Calculated properties

r2SCAN on HSE06 geometries predicts that a Sc-for-Hf substitution in zircon-type hafnium(IV) silicate (charge +1, spin 1, about C1 symmetry, nucleus: O with 1 Si at 1.60 Å, 1 Hf at 2.19 Å and 1 Sc at 2.29 Å, 2.73 Å from the atom with the most spin) (remark: a lower, rearranged state exists) has a Voronoi spin population of the atom of 0.114 electrons.

r2SCAN on HSE06 geometries gives a Fe-for-B substitution in c-boron nitride (charge 0, spin 5/2, about Td symmetry, nucleus: Fe with 4 N at 1.81 Å, part of the defect and with the most spin) a Voronoi spin population of the atom of 3.792 electrons.

PBEsol on HSE06 geometries predicts that the Be–Mn complex (Be_{i}–Mn_{Ga}) in gallium mononitride (charge +1, spin 5/2, about Cs symmetry, nucleus: Mn with 4 N at 1.97 to 2.18 Å and 1 Be at 2.28 Å, part of the defect and with the most spin) has a Voronoi spin population of the atom of 4.271 electrons.

HSE06 predicts that an interstitial H atom in indium monophosphide (charge 0, spin 1/2, about C3v symmetry, nucleus: P with 4 In at 2.55 to 2.58 Å, 2.58 Å from the atom with the most spin, mean of 3 alike) (remark: this charge is never the stable one) has a Voronoi spin population of the atom of 0.067 electrons, an integrated s spin density inside the atomic PAW sphere of 0.008 electrons, a PAW-sphere p spin population of the atom of 0.029 electrons and a N_d↑ − N_d↓ in the atom's PAW sphere of 0.002 electrons.